{"compound": "amorphous Ga2O3", "system": "Ga atom (neighbours O at 1.90, 1.92, 1.93, 2.00, 2.00 and 2.21 Å; nearest metal Ga at 2.87 Å; 4.72 Å from the defect) at an O vacancy (charge +1; the missing O was bonded to 3 Ga; nearest metals Ga at 1.8 Å, Ga at 1.9 Å, Ga at 2.2 Å, Ga at 3.4 Å and Ga at 3.5 Å)", "method": "LAK on r2SCAN geometries", "remark": "not checked against measurements; a learned potential made the glass; the isotropic part lacks core polarization; this form is never the stable one in HSE06", "isotropic hyperfine parameter for ⁶⁹Ga [MHz]": 35.5, "⁶⁹Ga hyperfine tensor eigenvalue closest to zero [MHz]": 33.9, "⁶⁹Ga hyperfine coupling Ayy (intermediate-magnitude principal value) [MHz]": 34.0, "largest-magnitude principal component of the gallium-69 hyperfine interaction [MHz]": 38.7}
{"compound": "amorphous indium-gallium oxide (1:5 In:Ga)", "system": "Ga atom (neighbours O at 1.81, 1.86, 1.87 and 1.89 Å; nearest metal In at 2.92 Å; 3.98 Å from the defect) at an O vacancy (charge +1; the missing O was bonded to 1 In and 2 Ga; nearest metals Ga at 1.9 Å, In at 2.2 Å, Ga at 2.4 Å, Ga at 3.4 Å and Ga at 3.7 Å)", "method": "DFT-r2SCAN", "remark": "not checked against measurements; a learned potential made the glass; this method's Ga and In couplings were 30 to 70% too small in two measured radicals; the isotropic part lacks core polarization; this form is never the stable one in HSE06", "isotropic hyperfine parameter for ⁶⁹Ga [MHz]": 71.1, "⁶⁹Ga hyperfine tensor eigenvalue closest to zero [MHz]": 68.3, "⁶⁹Ga hyperfine coupling Ayy (intermediate-magnitude principal value) [MHz]": 69.2, "largest-magnitude principal component of the gallium-69 hyperfine interaction [MHz]": 75.7}
{"compound": "amorphous gallium-zinc oxide (5:1 Ga:Zn)", "system": "Ga atom (neighbours O at 1.82, 1.90 and 1.93 Å; H at 2.03 Å; nearest metal Ga at 2.87 Å; 1.67 Å from the defect) at an O vacancy holding one H (charge 0; as H on metal; the missing O was bonded to 3 Ga; nearest metals Ga at 1.3 Å, Ga at 1.7 Å, Ga at 2.8 Å, Ga at 3.3 Å and Ga at 3.5 Å)", "method": "DFT-r2SCAN", "remark": "not checked against measurements; a learned potential made the glass; this method's Ga and In couplings were 30 to 70% too small in two measured radicals; the isotropic part lacks core polarization; this form is never the stable one in HSE06", "isotropic hyperfine parameter for ⁶⁹Ga [MHz]": 618, "⁶⁹Ga hyperfine tensor eigenvalue closest to zero [MHz]": 583, "⁶⁹Ga hyperfine coupling Ayy (intermediate-magnitude principal value) [MHz]": 589, "largest-magnitude principal component of the gallium-69 hyperfine interaction [MHz]": 681}
{"compound": "non-crystalline InGaZnO4 formed by cooling at 3 kelvin per picosecond", "system": "Ga atom (neighbours O at 1.87, 1.90, 1.96, 1.96 and 2.02 Å; nearest metal In at 2.95 Å; 4.26 Å from the defect) at interstitial H (charge 0; as H on metal; nearest metals Zn at 1.8 Å, Ga at 2.7 Å, Zn at 2.8 Å, Ga at 3.1 Å and Ga at 3.2 Å)", "method": "DFT-r2SCAN", "remark": "a learned potential made the glass; this method's Ga and In couplings were 30 to 70% too small in two measured radicals; the isotropic part lacks core polarization; this form is never the stable one in HSE06", "isotropic hyperfine parameter for ⁶⁹Ga [MHz]": 6.0, "⁶⁹Ga hyperfine tensor eigenvalue closest to zero [MHz]": 3.5, "⁶⁹Ga hyperfine coupling Ayy (intermediate-magnitude principal value) [MHz]": 3.6, "largest-magnitude principal component of the gallium-69 hyperfine interaction [MHz]": 10.8}
{"compound": "amorphous In-Ga-Zn oxide (In:Ga:Zn = 1:3:6)", "system": "Ga atom (neighbours O at 1.82, 1.82, 1.86 and 1.90 Å; nearest metal Zn at 2.93 Å; 6.77 Å from the defect) at an O vacancy holding one H (charge 0; as H on metal; the missing O was bonded to 2 In, 1 Ga and 1 Zn; nearest metals In at 1.9 Å, Zn at 2.0 Å, Ga at 2.6 Å, In at 2.6 Å and Zn at 3.0 Å)", "method": "HSE06 on r2SCAN geometries", "remark": "not checked against measurements; a learned potential made the glass; this method's Ga and In couplings were 30 to 70% too small in two measured radicals; the isotropic part lacks core polarization; this form is never the stable one in HSE06", "isotropic hyperfine parameter for ⁶⁹Ga [MHz]": 37.9, "⁶⁹Ga hyperfine tensor eigenvalue closest to zero [MHz]": 36.6, "⁶⁹Ga hyperfine coupling Ayy (intermediate-magnitude principal value) [MHz]": 36.7, "largest-magnitude principal component of the gallium-69 hyperfine interaction [MHz]": 40.3}
{"compound": "amorphous Ga-Zn oxide (Ga:Zn = 1:1)", "system": "Ga atom (neighbours O at 1.84, 1.84, 1.86 and 1.89 Å; nearest metal Ga at 3.04 Å; 4.73 Å from the defect) at an O vacancy (charge +1; the missing O was bonded to 2 Ga and 1 Zn; nearest metals Ga at 1.9 Å, Ga at 1.9 Å, Ga at 3.5 Å, Ga at 3.6 Å and Zn at 3.6 Å)", "method": "HSE06 on r2SCAN geometries", "remark": "not checked against measurements; a learned potential made the glass; the structure isn't a minimum in HSE06; this method's Ga and In couplings were 30 to 70% too small in two measured radicals; the isotropic part lacks core polarization; this form is never the stable one in HSE06", "isotropic hyperfine parameter for ⁶⁹Ga [MHz]": 48.5, "⁶⁹Ga hyperfine tensor eigenvalue closest to zero [MHz]": 45.1, "⁶⁹Ga hyperfine coupling Ayy (intermediate-magnitude principal value) [MHz]": 45.2, "largest-magnitude principal component of the gallium-69 hyperfine interaction [MHz]": 55.3}
{"compound": "amorphous indium-gallium oxide (1:1 In:Ga)", "system": "Ga atom (neighbours O at 1.78, 1.79 and 1.90 Å; nearest metal In at 2.93 Å; 1.79 Å from the defect) at an O vacancy (charge +1; the missing O was bonded to 1 In and 2 Ga; nearest metals In at 1.5 Å, Ga at 1.8 Å, Ga at 3.5 Å, Ga at 3.5 Å and In at 3.5 Å)", "method": "LAK on r2SCAN geometries", "remark": "not checked against measurements; a learned potential made the glass; the isotropic part lacks core polarization; this form is never the stable one in HSE06", "isotropic hyperfine parameter for ⁶⁹Ga [MHz]": 510, "⁶⁹Ga hyperfine tensor eigenvalue closest to zero [MHz]": 459, "⁶⁹Ga hyperfine coupling Ayy (intermediate-magnitude principal value) [MHz]": 461, "largest-magnitude principal component of the gallium-69 hyperfine interaction [MHz]": 610}
{"compound": "amorphous gallium-zinc oxide (2:1 Ga:Zn)", "system": "Ga atom (neighbours O at 1.82, 1.83 and 1.87 Å; H at 1.71 Å; nearest metal Ga at 2.82 Å; 1.68 Å from the defect) at an O vacancy holding one H (charge 0; as H on metal; the missing O was bonded to 3 Ga; nearest metals Ga at 1.7 Å, Ga at 1.9 Å, Ga at 2.2 Å, Zn at 3.1 Å and Ga at 3.1 Å)", "method": "HSE06 on r2SCAN geometries", "remark": "not checked against measurements; a learned potential made the glass; this method's Ga and In couplings were 30 to 70% too small in two measured radicals; the isotropic part lacks core polarization; this form is never the stable one in HSE06", "isotropic hyperfine parameter for ⁶⁹Ga [MHz]": 78.0, "⁶⁹Ga hyperfine tensor eigenvalue closest to zero [MHz]": 59.0, "⁶⁹Ga hyperfine coupling Ayy (intermediate-magnitude principal value) [MHz]": 63.0, "largest-magnitude principal component of the gallium-69 hyperfine interaction [MHz]": 114}
{"compound": "a-InGaZnO (In:Ga:Zn = 1:3:2)", "system": "Ga atom (neighbours O at 1.78, 1.80 and 1.86 Å; nearest metal Ga at 2.97 Å; 1.76 Å from the defect) at an O vacancy (charge +1; the missing O was bonded to 1 In and 3 Ga; nearest metals Ga at 1.6 Å, Ga at 1.8 Å, Ga at 2.3 Å, In at 2.4 Å and Ga at 3.2 Å)", "method": "HSE06 on r2SCAN geometries", "remark": "not checked against measurements; a learned potential made the glass; this method's Ga and In couplings were 30 to 70% too small in two measured radicals; the isotropic part lacks core polarization; this form is never the stable one in HSE06", "isotropic hyperfine parameter for ⁶⁹Ga [MHz]": 594, "⁶⁹Ga hyperfine tensor eigenvalue closest to zero [MHz]": 542, "⁶⁹Ga hyperfine coupling Ayy (intermediate-magnitude principal value) [MHz]": 544, "largest-magnitude principal component of the gallium-69 hyperfine interaction [MHz]": 695}
{"compound": "a-InGaZnO (In:Ga:Zn = 1:4:1)", "system": "Ga atom (neighbours O at 1.84, 1.86, 1.86 and 1.87 Å; nearest metal Ga at 3.06 Å; 4.41 Å from the defect) at an O vacancy (charge +1; the missing O was bonded to 1 In and 2 Ga; nearest metals In at 1.6 Å, Ga at 2.6 Å, Ga at 3.1 Å, Zn at 3.3 Å and Ga at 3.4 Å)", "method": "LAK on r2SCAN geometries", "remark": "not checked against measurements; a learned potential made the glass; the isotropic part lacks core polarization; this form is never the stable one in HSE06", "isotropic hyperfine parameter for ⁶⁹Ga [MHz]": 41.5, "⁶⁹Ga hyperfine tensor eigenvalue closest to zero [MHz]": 39.9, "⁶⁹Ga hyperfine coupling Ayy (intermediate-magnitude principal value) [MHz]": 40.1, "largest-magnitude principal component of the gallium-69 hyperfine interaction [MHz]": 44.3}
{"compound": "amorphous gallium-zinc oxide (1:2 Ga:Zn)", "system": "Ga atom (neighbours O at 1.82, 1.83, 1.87 and 1.87 Å; nearest metal Zn at 2.95 Å; 4.27 Å from the defect) at an O vacancy (charge +1; the missing O was bonded to 1 Ga and 3 Zn; nearest metals Ga at 1.7 Å, Zn at 1.8 Å, Zn at 2.6 Å, Zn at 2.6 Å and Zn at 3.5 Å)", "method": "LAK on r2SCAN geometries", "remark": "not checked against measurements; a learned potential made the glass; the isotropic part lacks core polarization; this form is never the stable one in HSE06", "isotropic hyperfine parameter for ⁶⁹Ga [MHz]": 46.2, "⁶⁹Ga hyperfine tensor eigenvalue closest to zero [MHz]": 43.4, "⁶⁹Ga hyperfine coupling Ayy (intermediate-magnitude principal value) [MHz]": 43.9, "largest-magnitude principal component of the gallium-69 hyperfine interaction [MHz]": 51.2}
{"compound": "a-InGaZnO (In:Ga:Zn = 4:1:1)", "system": "Ga atom (neighbours O at 1.78, 1.84, 1.85 and 1.87 Å; nearest metal Zn at 2.70 Å; 2.51 Å from the defect) at interstitial H (charge 0; as H on metal; nearest metals Zn at 1.8 Å, Zn at 2.3 Å, Zn at 2.3 Å, Ga at 2.3 Å and Ga at 2.5 Å)", "method": "LAK on r2SCAN geometries", "remark": "a learned potential made the glass; the structure isn't a minimum in HSE06; the isotropic part lacks core polarization; this form is never the stable one in HSE06", "isotropic hyperfine parameter for ⁶⁹Ga [MHz]": -45.0, "⁶⁹Ga hyperfine tensor eigenvalue closest to zero [MHz]": -43.6, "⁶⁹Ga hyperfine coupling Ayy (intermediate-magnitude principal value) [MHz]": -44.0, "largest-magnitude principal component of the gallium-69 hyperfine interaction [MHz]": -47.4}